{"formula": "Sr2HfReO6", "sg": "Fm-3m, No. 225", "xc": "r²SCAN", "V/N [Å^3/atom]": 13.3}
{"formula": "AlP3O6F6", "sg": "R-3, No. 148", "case": "no spin", "xc": "r2SCAN+rVV10", "V/N [Å^3/atom]": 13.4}
{"formula": "RbNaCoMnSe3", "sg": "Pccn", "xc": "r²SCAN", "V/N [Å^3/atom]": 25.9}
{"formula": "Au3SbS3", "sg": "R3c, No. 161", "xc": "r2SCAN+rVV10", "V/N [Å^3/atom]": 22.0}